Computed values

Calculations on CaGaGeH (P3m1) with PBE0@PBE yield a calculated band gap of 1.55 eV.

Calculations on the Ga(Si) defect (site 1 of 4) in Ti3IrSi4 (Pm) (6.25% Ga) with TPSS yield a density of states within about 0.4 eV of the Fermi level of 0.553 states/eV per atom.

With PET-OMAD-S (machine-learned potential), we obtain for ordered Ga2Te2.5S0.5 (P1) a bulk modulus of 27 GPa.

Calculations on the (100) facet of PtNiGe2 (Pmn2_1) (7.2 Å film) with PET-OMat-S (machine-learned potential) yield a surface energy of 1.12 J/m2.